First-principles data

crystal & symmetry & system & functional & isotropic ¹⁴N hyperfine coupling a [MHz] & axial ¹⁴N hyperfine coupling b (A∥ = a + 2b) [MHz] & quadrupole coupling eQVzz/h of ¹⁴N [MHz] & net spin on the atom (in its Voronoi cell) [electrons] \\
\hline
wurtzite GaN & P63mc & Mn on Ga's site next to interstitial Li, charge +1, spin 2, about C1 symmetry, nucleus: N with 1 Li at 1.93 Å, 3 Ga at 1.95 to 1.99 Å and 1 Mn at 2.13 Å, 2.13 Å from the atom with the most spin & DD-PBE0 on HSE06 geometries & 5.31 & 0.66 & -0.88 & 0.065 \\